Calculated properties

- Ca2In6Mg (P-3m1), (11-20) surface plane, slab thickness = 9.6 Å: r²SCAN+SOC (remark: doubtful: it includes the strain energy of another functional's geometry) γ_surf 0.68 J m⁻²
- Nb5Cu4Si4 (I4/m), Au substituting for Cu, 25% Au: PBEsol near-Fermi-level density of states (DOS, window half-width ≈ 0.4 eV) 0.354 states/eV per atom
- Pd2Te3 (R-3m), (10-11) surface plane, slab thickness = 14.3 Å: BEEF-vdW near-Fermi-level density of states (DOS, window half-width ≈ 0.2 eV) 0.484 states/eV per atom
- AgCuIn8Ni2 (P422): HSE06 near-Fermi-level density of states (DOS, window half-width ≈ 0.4 eV) 0.370 states/eV per atom
- CuGe4Pt3Y2 (P-4m2), neutral Cu on the Y site (Cu_Y), 30 atoms per supercell, pure elements as reference: optB88-vdW (remark: doubtful: it includes the strain energy of another functional's geometry) ΔE_f 4.17 eV
- Ir3Si (I4/mcm): optB86b-vdW near-Fermi-level density of states (DOS, window half-width ≈ 0.4 eV) 0.601 states/eV per atom
- AlPdTiZn (F-43m), (110) surface plane, slab thickness = 10.9 Å: r²SCAN+SOC near-Fermi-level density of states (DOS, window half-width ≈ 0.2 eV) 0.356 states/eV per atom
- Au3Te6Br2Cl (P1): r²SCAN+D3(BJ) E_form -0.29 eV per atom
- O8Ta2Zn3 (C2/c), Cu incorporated on the Zn sublattice (Cu_Zn) (site 2 of 2), 1 of 6 replaced: WC (remark: doubtful: it includes the strain energy of another functional's geometry) substitution energy E_sub 2.79 eV
- Al7Nb4Ta2 (R-3m): PBEsol mean atomic volume 16.1 Å³/atom
- Cs2Mn3Te4 (Ibam), neutral vacant Te site (Va_Te), 36 atoms per supercell, pure elements as reference: HSE06 (remark: not the ground state; doubtful: it includes the strain energy of another functional's geometry) ΔE_f 3.32 eV
- CaSn2Te3 (P-3m1), (10-10) surface plane, slab thickness = 3.9 Å: TASK conduction band minimum below the vacuum level 3.62 eV
- BeCd2SeTe2 (I-4m2): PET-OMat-S (machine-learned potential) E_form -0.45 eV per atom
- ordered In0.5Ga1.5NAs (P3m1), neutral vacant As site (Va_As) (next to 1 Ga and 3 In), 32-atom supercell: r2SCAN mean radial shift ⟨Δr⟩ of the defect's first neighbours (negative if inward) -0.109 Å, max. displacement of host atoms 0.521 Å
- CuPt8 (I4/mmm): AM05 (remark: doubtful: it includes the strain energy of another functional's geometry) E_form -0.04 eV per atom
- AgZr4 (I4/mmm), (101) surface plane, slab thickness = 9.4 Å: PBEsol electron work function 3.51 eV